Simulation summary

Compound & Symmetry & Theory & Remark & Result & measured \\
\hline
InAlGa4N6 & Cm, No. 8 & PBEsol & - & calculated density 5.894 g cm⁻³; mean nearest-neighbour distance 1.942 Å; lattice parameter a 16.84 Å; lattice parameter b 3.221 Å; unit-cell edge length c 5.242 Å; β (conventional cell) 90.08 ° & - \\
Ga4P3N & P-43m, No. 215 & PBE & - & calculated density 4.377 g cm⁻³; mean nearest-neighbour distance 2.185 Å; average bond length from N to its 4 closest atoms 2.083 Å; average bond length from P to its 4 closest atoms 2.356 Å & - \\
Na6ZnSe2S2 & Cmc21, No. 36 & r2SCAN & - & calculated density 2.845 g cm⁻³; mean nearest-neighbour distance 2.626 Å; lattice parameter a 9.085 Å; lattice parameter b 15.58 Å; unit-cell edge length c 7.017 Å; mean Se NN distance 2.494 Å & - \\
BaSrZrTiO6 & I-4, No. 82 & PBEsol & - & calculated density 5.771 g cm⁻³; mean nearest-neighbour distance 2.134 Å; lattice parameter a 5.709 Å; unit-cell edge length c 8.123 Å; average bond length from Zr to its 6 closest atoms 2.088 Å; average bond length from Ti to its 6 closest atoms 1.971 Å & - \\
Nb5SbO6 & I4/mmm, No. 139 & PBEsol & - & calculated density 7.266 g cm⁻³; mean nearest-neighbour distance 2.080 Å; lattice parameter a 6.174 Å; unit-cell edge length c 8.183 Å; average bond length from Nb to its 4 closest atoms 2.095 Å; average bond length from Sb to its 4 closest atoms 2.360 Å & - \\
ordered Si1.5Ge0.5C & Cm, No. 8 & PBEsol & - & calculated density 3.768 g cm⁻³; mean nearest-neighbour distance 1.994 Å; average bond length from Ge to its 4 closest atoms 2.225 Å; average bond length from C to its 4 closest atoms 1.941 Å & - \\
CuAu-ordered Ga2AsP & P-4m2 & PBEsol & - & calculated density 4.776 g cm⁻³; mean nearest-neighbour distance 2.387 Å; average bond length from P to its 4 closest atoms 2.373 Å; average bond length from As to its 4 closest atoms 2.431 Å & - \\
AlIn3N4 & P63mc & PBEsol & - & calculated density 6.309 g cm⁻³; mean nearest-neighbour distance 1.988 Å; lattice parameter a 6.841 Å; unit-cell edge length c 5.552 Å; average bond length from Al to its 4 closest atoms 1.909 Å; average bond length from In to its 4 closest atoms 2.157 Å & - \\
Cd3FeO4 & Fmmm, No. 69 & PBE & not the ground state & calculated density 6.280 g cm⁻³; mean nearest-neighbour distance 2.019 Å; lattice parameter a 6.471 Å; lattice parameter b 6.682 Å; unit-cell edge length c 11.18 Å; average bond length from Fe to its 4 closest atoms 1.868 Å & - \\
V2RuIrO8 & P2/m, No. 10 & LDA & - & calculated density 7.400 g cm⁻³; mean nearest-neighbour distance 1.888 Å; lattice parameter a 4.531 Å; lattice parameter b 2.859 Å; unit-cell edge length c 9.061 Å; β (conventional cell) 90.40 ° & - \\
GdFe3 & R-3m, No. 166 & PBEsol & - & calculated density 9.483 g cm⁻³; mean nearest-neighbour distance 2.526 Å; lattice parameter a 4.977 Å; unit-cell edge length c 23.86 Å; average bond length from Gd to its 16 closest atoms 3.008 Å & a = 5.157, c = 24.7 Å (rhombohedral) \\
CuRu3 & Pm-3m, No. 221 & PBEsol & - & calculated density 11.68 g cm⁻³; mean nearest-neighbour distance 2.641 Å; lattice parameter a 3.736 Å; average bond length from Cu to its 12 closest atoms 2.641 Å; average bond length from Ru to its 12 closest atoms 2.641 Å & - \\
ordered CuBr0.5Cl0.5 & Cm, No. 8 & PBE & - & calculated density 4.646 g cm⁻³; mean nearest-neighbour distance 2.374 Å; lattice parameter a 6.813 Å; lattice parameter b 11.77 Å; unit-cell edge length c 6.482 Å; β (conventional cell) 90.01 ° & - \\
ordered PtTe0.5Se1.5 & P2/m, No. 10 & PBE+D3(BJ) & - & calculated density 9.990 g cm⁻³; mean nearest-neighbour distance 2.555 Å; lattice parameter a 6.659 Å; lattice parameter b 3.848 Å; unit-cell edge length c 9.792 Å; β (conventional cell) 90.89 ° & - \\
Hf2TaTiSi8 & Pm & PBEsol & - & calculated density 7.445 g cm⁻³; mean nearest-neighbour distance 2.525 Å; lattice parameter a 7.184 Å; lattice parameter b 3.603 Å; unit-cell edge length c 7.212 Å; β (conventional cell) 104.4 ° & - \\
Se & P3121 & PBE+D3(BJ) & - & calculated density 5.364 g cm⁻³; mean nearest-neighbour distance 2.444 Å; lattice parameter a 4.063 Å; unit-cell edge length c 5.131 Å; average bond length from Se to its 2 closest atoms 2.444 Å & density = 4.81 g/cm³ (gray (metallic), hexagonal, 293 K), a = 4.36, c = 4.96 Å (γ) \\
Mg3Cu3Ag2 & C222, No. 21 & PBEsol & - & calculated density 6.537 g cm⁻³; mean nearest-neighbour distance 2.687 Å; lattice parameter a 5.446 Å; lattice parameter b 8.156 Å; unit-cell edge length c 5.482 Å; average bond length from Cu to its 12 closest atoms 2.780 Å & - \\
Bi3Ni3S8 & R-3m & PBE & - & calculated density 5.917 g cm⁻³; mean nearest-neighbour distance 2.353 Å; lattice parameter a 7.359 Å; unit-cell edge length c 19.02 Å; average bond length from Ni to its 4 closest atoms 2.305 Å & - \\
In6AlGaTe7S & Cm, No. 8 & PBE & doubtful & calculated density 5.640 g cm⁻³; mean nearest-neighbour distance 2.854 Å; lattice parameter a 12.09 Å; lattice parameter b 12.03 Å & - \\
Cs2CdHgCl6 & Fm-3m, No. 225 & PBEsol & - & calculated density 4.557 g cm⁻³; mean nearest-neighbour distance 2.826 Å; lattice parameter a 10.49 Å; average bond length from Cd to its 6 closest atoms 2.601 Å; average bond length from Hg to its 6 closest atoms 2.643 Å & - \\
Mg2PbO4 & Fd-3m & LDA & - & calculated density 6.559 g cm⁻³; mean nearest-neighbour distance 2.060 Å; lattice parameter a 8.652 Å; average bond length from Mg to its 6 closest atoms 2.059 Å & - \\
Mg2CdZn3O6 & Cm, No. 8 & PBEsol & - & calculated density 5.045 g cm⁻³; mean nearest-neighbour distance 1.979 Å; lattice parameter a 5.678 Å; lattice parameter b 9.861 Å; unit-cell edge length c 5.651 Å; β (conventional cell) 109.5 ° & - \\
ZnCdP4 & F222 & PBEsol & - & calculated density 4.218 g cm⁻³; mean nearest-neighbour distance 2.301 Å; average bond length from Cd to its 4 closest atoms 2.609 Å; average bond length from Zn to its 4 closest atoms 2.412 Å & - \\
ordered Hf0.5Zr0.5Cl4 & P2, No. 3 & PBE+D3(BJ) & - & calculated density 3.352 g cm⁻³; mean nearest-neighbour distance 2.386 Å; lattice parameter a 6.193 Å; lattice parameter b 7.395 Å; unit-cell edge length c 6.316 Å; β (conventional cell) 108.6 ° & - \\
HfZrTi2O8 & Imm2 & PBEsol & - & calculated density 5.970 g cm⁻³; mean nearest-neighbour distance 1.965 Å; lattice parameter a 6.663 Å; lattice parameter b 6.679 Å; unit-cell edge length c 6.168 Å; average bond length from Hf to its 6 closest atoms 2.064 Å & - \\
CsErSe3S & Aem2, No. 39 & PBEsol & not the ground state & calculated density 5.781 g cm⁻³; mean nearest-neighbour distance 2.617 Å; lattice parameter a 8.891 Å; lattice parameter b 8.579 Å; unit-cell edge length c 8.574 Å; mean Se NN distance 2.348 Å & - \\
LiS (lithium disulfide) & P63/mmc, No. 194 & PBE & - & calculated density 1.962 g cm⁻³; mean nearest-neighbour distance 2.377 Å; lattice parameter a 3.986 Å; unit-cell edge length c 9.592 Å; mean S NN distance 2.156 Å & - \\
ordered Si0.5Ge0.5O2 & P21/c, No. 14 & PBE & - & calculated density 5.143 g cm⁻³; mean nearest-neighbour distance 1.797 Å; lattice parameter a 5.169 Å; lattice parameter b 4.368 Å; unit-cell edge length c 5.168 Å; β (conventional cell) 114.3 ° & - \\
Mo4SOSe3Te3 & Pm, No. 6 & rev-vdW-DF2 & - & calculated density 6.835 g cm⁻³; mean nearest-neighbour distance 2.468 Å; lattice parameter a 5.792 Å; lattice parameter b 3.298 Å; unit-cell edge length c 13.39 Å; β (conventional cell) 92.78 ° & - \\
HfTi2NbO8 & C222, No. 21 & PBE & - & calculated density 5.360 g cm⁻³; mean nearest-neighbour distance 1.993 Å; lattice parameter a 5.540 Å; lattice parameter b 10.00 Å; unit-cell edge length c 5.535 Å; average bond length from Ti to its 6 closest atoms 2.012 Å & - \\
In2Ga2PSb3 & Amm2 & PBEsol & - & calculated density 5.447 g cm⁻³; mean nearest-neighbour distance 2.583 Å; lattice parameter a 4.354 Å; lattice parameter b 8.660 Å; unit-cell edge length c 12.38 Å; average bond length from Ga to its 4 closest atoms 2.603 Å & - \\
NiIr2Si6 & Immm, No. 71 & PBEsol & - & calculated density 7.763 g cm⁻³; mean nearest-neighbour distance 2.375 Å; lattice parameter a 3.934 Å; lattice parameter b 5.608 Å; unit-cell edge length c 11.86 Å; average bond length from Ir to its 8 closest atoms 2.452 Å & - \\